Computed values

Within r²SCAN, GdPdPtIn (P6_3mc, hexagonal) is found to have a magnetization of 1.03 T and a spin polarization at E_F of 7 %.
Within r2SCAN+rVV10, CaNTe (P2_1/c, monoclinic) is found to have an average Bader volume of Ca of 14.8 Å³, an average Bader volume of N of 17.5 Å³ and an average Bader volume of Te of 52.9 Å³.
SrRh2Cu (R3m) was studied in r²SCAN, where its theoretical E_g equals 0.00 eV.
K8Sb2Te (Immm) was studied in r2SCAN + SOC, where its energy separation of the spin-split valence bands equals 0.00 meV, its spin-splitting coefficient α_VB equals 0.00 eV Å, its conduction-band spin splitting equals 0.00 meV and its CB spin-splitting coefficient α equals 0.00 eV Å.